DFT results

B1 zinc oxide, point defect Sn$_{\mathrm{Zn}}$, 1 out of 27 | r²SCAN+SOC | substitution energy 2.9 eV
TaNbV2O6 [R3], Ti substituting for V (site 1 of 2), 1 in 8 | optPBE-vdW (remark: doubtful: it includes the strain energy of another functional's geometry) | substitution energy -1.2 eV
Heusler MnCo$_2$Si, point defect Ag$_{\mathrm{Si}}$, 1 out of 8 | MACE-MPA-0 (machine-learned potential) | substitution energy 3.0 eV
rhombohedral Pb1 S2 Sn1 [R-3m], point defect Cu$_{\mathrm{Sn}}$, 1 out of 8 | DFT-LDA (remark: doubtful: it includes the strain energy of another functional's geometry) | substitution energy 1.2 eV